Computed values

At the PBE0-D3(BJ)//ωB97X-D3(BJ) level, the gas-phase oxidative addition Rh(acac)(cod) + CH4 → RhH(acac)(CH3)(cod) (acac: acetylacetonate, cod: 1,5-cyclooctadiene) (remark: the same calculation in ωB97M-V missed its lab check on transition metals' reaction enthalpies; a species has a lower, rearranged form) shows a ΔH_rxn at 298 K of 115.7 kJ/mol.